Formula  Symmetry  System  Theory  Volume per atom [A^3/atom]
C1 Cr1 Ni1  Pnma  -  r²SCAN  9.4
PdCu2Bi  C2/m  -  r2SCAN+rVV10  16.6
Ba1 La2 Mn1 O6  Cmcm  -  r2SCAN+U  15.3
Cr2 Ga1 Hf3 N1  Fd-3m  -  r²SCAN  15.8
La2Ge2AsN5  P21  no spin  r²SCAN  15.8
Cr2Ge3O10  Cm  -  r2SCAN+rVV10  9.3
Os9 W3 Zr4  Pm-3m  -  r²SCAN  16.2
Cl1 Mn2 N1  Pna21  -  r2SCAN+U+rVV10  17.7
Li2Ni5MnO8  Immm  -  r2SCAN+U  8.9
C4 Cr1 Ti3  Cmmm  -  r²SCAN  9.8
B1 Co6  P2/c  -  r²SCAN  9.9
Ge3 N5 Y1  P212121  -  r²SCAN  12.9
In2 S1 Sb2  R-3m  -  rev-vdW-DF2  36.7
Al1 N4 Ta1 Ti1  Pmma  -  r²SCAN  10.9
C3 Cr6 Ga1 Li1 Mg1  P3m1  -  r²SCAN  12.6
NaTcPO5  P321  -  HSE  13.1